Simulation summary

Crystal	Space group	Functional	Result
Bi4SnAl2Zn	I-42m	LDA	near-Fermi-level density of states (DOS, window half-width ≈ 0.2 eV) 0.071 states/eV per atom
ZrScSi2P2	P4mm	optB86b-vdW	V/N 17.1 Å³ per atom